* Be2 Cu1 Ga1 S4 [I-42m]: r²SCAN rms displacement at 298 K (S, c) 0.077 Å, rms displacement at 298 K (S, perpendicular to c) 0.077 Å
* Ag1 La1 Se2 [P21/c]: r2SCAN+rVV10 rms displacement at 298 K (Se, a) 0.107 Å, rms displacement at 298 K (Se, b) 0.099 Å, rms displacement at 298 K (Se, c) 0.098 Å
* Pt1 Se4 Sn1 [P2/m]: r2SCAN+rVV10 rms displacement at 298 K (Pt, a) 0.068 Å, rms displacement at 298 K (Pt, b) 0.066 Å, rms displacement at 298 K (Pt, c) 0.105 Å, rms displacement at 298 K (Sn, a) 0.079 Å, rms displacement at 298 K (Sn, b) 0.080 Å, rms displacement at 298 K (Sn, c) 0.135 Å
* YPO4·2H2O [C2/c]: r2SCAN+rVV10 rms displacement at 298 K (Y, a) 0.068 Å, rms displacement at 298 K (Y, b) 0.080 Å, rms displacement at 298 K (Y, c) 0.076 Å, rms displacement at 298 K (H, a) 0.185 Å, rms displacement at 298 K (H, b) 0.146 Å, rms displacement at 298 K (H, c) 0.152 Å
* Ir3 Si4 [Pnma]: r²SCAN rms displacement at 298 K (Ir, a) 0.054 Å, rms displacement at 298 K (Ir, b) 0.062 Å, rms displacement at 298 K (Ir, c) 0.055 Å, rms displacement at 298 K (Si, a) 0.062 Å, rms displacement at 298 K (Si, b) 0.063 Å, rms displacement at 298 K (Si, c) 0.065 Å
* Bi2 Cs3 [C2/c]: r2SCAN+rVV10 rms displacement at 298 K (Cs, a) 0.196 Å, rms displacement at 298 K (Cs, b) 0.199 Å, rms displacement at 298 K (Cs, c) 0.192 Å, rms displacement at 298 K (Bi, a) 0.169 Å, rms displacement at 298 K (Bi, b) 0.195 Å, rms displacement at 298 K (Bi, c) 0.164 Å
* In1 Mg1 Sb1 [Pnma]: r2SCAN+rVV10 rms displacement at 298 K (Sb, a) 0.132 Å, rms displacement at 298 K (Sb, b) 0.127 Å, rms displacement at 298 K (Sb, c) 0.123 Å
* K6CoSe4 [P63mc]: r2SCAN+rVV10 rms displacement at 298 K (K, c) 0.165 Å, rms displacement at 298 K (K, perpendicular to c) 0.151 Å, rms displacement at 298 K (Co, c) 0.128 Å, rms displacement at 298 K (Co, perpendicular to c) 0.115 Å, rms displacement at 298 K (Se, c) 0.137 Å, rms displacement at 298 K (Se, perpendicular to c) 0.127 Å
* Ga1 La1 Pt1 [Pnma]: r²SCAN rms displacement at 298 K (La, a) 0.095 Å, rms displacement at 298 K (La, b) 0.098 Å, rms displacement at 298 K (La, c) 0.098 Å, rms displacement at 298 K (Pt, a) 0.101 Å, rms displacement at 298 K (Pt, b) 0.091 Å, rms displacement at 298 K (Pt, c) 0.099 Å
* H2 Ra2 Te1 [I4/mmm]: r2SCAN+rVV10 rms displacement at 298 K (Ra, c) 0.118 Å, rms displacement at 298 K (Ra, perpendicular to c) 0.112 Å, rms displacement at 298 K (H, c) 0.177 Å, rms displacement at 298 K (H, perpendicular to c) 0.174 Å, rms displacement at 298 K (Te, c) 0.138 Å, rms displacement at 298 K (Te, perpendicular to c) 0.108 Å
* CrTaO4 [I41md]: r2SCAN+U rms displacement at 298 K (Cr, c) 0.051 Å, rms displacement at 298 K (Cr, perpendicular to c) 0.056 Å, rms displacement at 298 K (Ta, c) 0.051 Å, rms displacement at 298 K (Ta, perpendicular to c) 0.058 Å, rms displacement at 298 K (O, c) 0.064 Å, rms displacement at 298 K (O, perpendicular to c) 0.072 Å
* Al2SnO4F2 [Pnma]: r²SCAN rms displacement at 298 K (Al, a) 0.064 Å, rms displacement at 298 K (Al, b) 0.062 Å, rms displacement at 298 K (Al, c) 0.068 Å, rms displacement at 298 K (Sn, a) 0.062 Å, rms displacement at 298 K (Sn, b) 0.063 Å, rms displacement at 298 K (Sn, c) 0.062 Å
* Mg1 Na2 O8 P2 Sr1 [C2/c]: r²SCAN rms displacement at 298 K (Na, a) 0.124 Å, rms displacement at 298 K (Na, b) 0.119 Å, rms displacement at 298 K (Na, c) 0.103 Å, rms displacement at 298 K (Sr, a) 0.116 Å, rms displacement at 298 K (Sr, b) 0.093 Å, rms displacement at 298 K (Sr, c) 0.072 Å
* Ag2 La2 O2 Se1 Te1 [P4mm]: r²SCAN rms displacement at 298 K (Ag, c) 0.142 Å, rms displacement at 298 K (Ag, perpendicular to c) 0.140 Å, rms displacement at 298 K (La, c) 0.088 Å, rms displacement at 298 K (La, perpendicular to c) 0.077 Å, rms displacement at 298 K (O, c) 0.099 Å, rms displacement at 298 K (O, perpendicular to c) 0.083 Å
* Ge1 Mo1 O6 Ti1 [P-31c]: r2SCAN+U rms displacement at 298 K (Ti, c) 0.082 Å, rms displacement at 298 K (Ti, perpendicular to c) 0.063 Å, rms displacement at 298 K (Ge, c) 0.067 Å, rms displacement at 298 K (Ge, perpendicular to c) 0.056 Å, rms displacement at 298 K (Mo, c) 0.052 Å, rms displacement at 298 K (Mo, perpendicular to c) 0.055 Å
* F6 Ga3 O6 Rb1 Se2 [P63mc]: r²SCAN rms displacement at 298 K (O, c) 0.104 Å, rms displacement at 298 K (O, perpendicular to c) 0.124 Å, rms displacement at 298 K (F, c) 0.136 Å, rms displacement at 298 K (F, perpendicular to c) 0.109 Å
* BaAuS6 [P-1]: r2SCAN+rVV10 rms displacement at 298 K (S, a) 0.127 Å, rms displacement at 298 K (S, b) 0.132 Å, rms displacement at 298 K (S, c) 0.145 Å
* NdY3S6 [P21/m]: r²SCAN rms displacement at 298 K (Nd, a) 0.083 Å, rms displacement at 298 K (Nd, b) 0.078 Å, rms displacement at 298 K (Nd, c) 0.086 Å, rms displacement at 298 K (Y, a) 0.090 Å, rms displacement at 298 K (Y, b) 0.083 Å, rms displacement at 298 K (Y, c) 0.085 Å
* I3 In1 O9 [P63]: r²SCAN rms displacement at 298 K (In, c) 0.113 Å, rms displacement at 298 K (In, perpendicular to c) 0.099 Å, rms displacement at 298 K (I, c) 0.117 Å, rms displacement at 298 K (I, perpendicular to c) 0.113 Å, rms displacement at 298 K (O, c) 0.150 Å, rms displacement at 298 K (O, perpendicular to c) 0.135 Å
* NbVO4 [P21/c]: r2SCAN+U rms displacement at 298 K (Nb, a) 0.064 Å, rms displacement at 298 K (Nb, b) 0.057 Å, rms displacement at 298 K (Nb, c) 0.059 Å, rms displacement at 298 K (V, a) 0.059 Å, rms displacement at 298 K (V, b) 0.066 Å, rms displacement at 298 K (V, c) 0.059 Å
* F6 Ni1 Sn2 [P-3]: r2SCAN+U+rVV10 rms displacement at 298 K (Ni, c) 0.139 Å, rms displacement at 298 K (Ni, perpendicular to c) 0.092 Å, rms displacement at 298 K (Sn, c) 0.133 Å, rms displacement at 298 K (Sn, perpendicular to c) 0.131 Å, rms displacement at 298 K (F, c) 0.139 Å, rms displacement at 298 K (F, perpendicular to c) 0.133 Å
* Ba5CaTe6 [C2/m]: r2SCAN+rVV10 rms displacement at 298 K (Ba, a) 0.115 Å, rms displacement at 298 K (Ba, b) 0.114 Å, rms displacement at 298 K (Ba, c) 0.115 Å, rms displacement at 298 K (Ca, a) 0.127 Å, rms displacement at 298 K (Ca, b) 0.126 Å, rms displacement at 298 K (Ca, c) 0.128 Å
* Cu2CoSnS4 [I-42m]: r²SCAN rms displacement at 298 K (Cu, c) 0.121 Å, rms displacement at 298 K (Cu, perpendicular to c) 0.119 Å, rms displacement at 298 K (Co, c) 0.095 Å, rms displacement at 298 K (Co, perpendicular to c) 0.096 Å, rms displacement at 298 K (Sn, c) 0.092 Å, rms displacement at 298 K (Sn, perpendicular to c) 0.091 Å
* Ca1 O3 Pt1 [Pnma]: r²SCAN rms displacement at 298 K (O, a) 0.081 Å, rms displacement at 298 K (O, b) 0.089 Å, rms displacement at 298 K (O, c) 0.081 Å
* Mn4 O7 Si1 [P63]: r2SCAN+U rms displacement at 298 K (Mn, c) 0.076 Å, rms displacement at 298 K (Mn, perpendicular to c) 0.077 Å, rms displacement at 298 K (Si, c) 0.060 Å, rms displacement at 298 K (Si, perpendicular to c) 0.073 Å, rms displacement at 298 K (O, c) 0.077 Å, rms displacement at 298 K (O, perpendicular to c) 0.086 Å
* La2SiO4(CO3) [P-1]: r²SCAN rms displacement at 298 K (C, a) 0.081 Å, rms displacement at 298 K (C, b) 0.076 Å, rms displacement at 298 K (C, c) 0.083 Å, rms displacement at 298 K (O, a) 0.095 Å, rms displacement at 298 K (O, b) 0.096 Å, rms displacement at 298 K (O, c) 0.101 Å
* Ca1 Co1 F6 Zn1 [P-31c]: r2SCAN+U rms displacement at 298 K (F, c) 0.122 Å, rms displacement at 298 K (F, perpendicular to c) 0.110 Å
* Bi1 Mg2 Sb1 Sr1 [P3m1]: r2SCAN+rVV10 rms displacement at 298 K (Sb, c) 0.098 Å, rms displacement at 298 K (Sb, perpendicular to c) 0.098 Å
* LiCoPO4 [C2/c]: r2SCAN+U rms displacement at 298 K (P, a) 0.062 Å, rms displacement at 298 K (P, b) 0.060 Å, rms displacement at 298 K (P, c) 0.066 Å, rms displacement at 298 K (O, a) 0.085 Å, rms displacement at 298 K (O, b) 0.079 Å, rms displacement at 298 K (O, c) 0.079 Å
* S3 Ta1 [P21/m]: r2SCAN+rVV10 rms displacement at 298 K (Ta, a) 0.076 Å, rms displacement at 298 K (Ta, b) 0.063 Å, rms displacement at 298 K (Ta, c) 0.072 Å, rms displacement at 298 K (S, a) 0.086 Å, rms displacement at 298 K (S, b) 0.075 Å, rms displacement at 298 K (S, c) 0.089 Å
* Cl6 Cs2 In1 Li1 [R-3m]: r2SCAN+rVV10 rms displacement at 298 K (Cl, c) 0.147 Å, rms displacement at 298 K (Cl, perpendicular to c) 0.146 Å
* paradamite (Zn2(AsO4)(OH)): r²SCAN rms displacement at 298 K (Zn, a) 0.092 Å, rms displacement at 298 K (Zn, b) 0.091 Å, rms displacement at 298 K (Zn, c) 0.110 Å, rms displacement at 298 K (H, a) 0.171 Å, rms displacement at 298 K (H, b) 0.174 Å, rms displacement at 298 K (H, c) 0.131 Å